crystal  symmetry  theory  ⟨q_Bader⟩(Zr) [e]  ⟨q_Bader⟩(Cu) [e]  ⟨q_Bader⟩(In) [e]  ⟨q_Bader⟩(C) [e]
InCuZr4C2  No. 187  r2SCAN  1.63  -1.21  -0.97  -2.17